SG4 gives Hf incorporated on the Ti sublattice (Hf(Ti)) in Ti2Co3Si (space group P6_3/mmc, hexagonal) (1 out of 12) (remark: doubtful: it includes the strain energy of another functional's geometry) an energy of substitution of -0.1 eV.

r²SCAN predicts that Rh substituting for Si in ilmenite-type ZnSiO3 (space group R-3) (1 in 8) has an energy of substitution of 6.9 eV.